DFT results

crystal  space group  case  theory  strain energy per atom [meV per atom]  avg. in-plane stress (+ = tension) [GPa]
TaNaOCl4  C2, No. 5  -2.4% biaxial strain parallel to (100), zero out-of-plane strain  LDA  16.05  -5.260
CaK2H3F  Immm, No. 71  -0.5% (001) biaxial strain  PBEsol  0.310  -0.365
ordered Sn0.5Ge0.5Se2  C2/m, No. 12  +0.75% (100) biaxial strain  BEEF-vdW  1.032  0.809
SnK2Se3  P-1, No. 2  -1.5% biaxial strain parallel to (001), zero out-of-plane strain  r2SCAN  1.838  -0.599